Simulation summary

When Cl_i diffusion in hexagonal Mo1 P1 (P-6m2) (via a kick-out step in which Cl replaces a lattice P atom) is calculated with r²SCAN+rVV10 on rescaled r²SCAN geometries (remark: not checked against measurements; the small cell strains the saddle, raising its energy; reaching this path from the most stable site may cost more), the E_m (3D diffusion, without ZPE) is 2.77 eV and the ZPE-corrected 3D migration barrier (ZPE from r2SCAN) is 2.74 eV.
We ran RPBE on rescaled r²SCAN geometries on F_i diffusion in trigonal N1 Nb2 (P-31m) (remark: not checked against measurements; the barrier for three-dimensional diffusion is at rougher settings; one hop wasn't confirmed by a DFT saddle, so a barrier may be higher) and found that its E_m (3D diffusion, without ZPE) is 1.24 eV and its ZPE-corrected 3D migration barrier (ZPE from r2SCAN) is 1.22 eV.
When Ar_i diffusion in orthorhombic Rh1 Si1 (Pnma) (at the energy minimum Ar displaces one Si atom and sits on its lattice site) is calculated with PBEsol on rescaled r²SCAN geometries (remark: not checked against measurements; the small cell strains the interstitial, raising its energy; the small cell strains the saddle, raising its energy; a lower path may have been missed), the E_m (3D diffusion, without ZPE) is 1.85 eV and the ZPE-corrected 3D migration barrier (ZPE from r2SCAN) is 1.83 eV.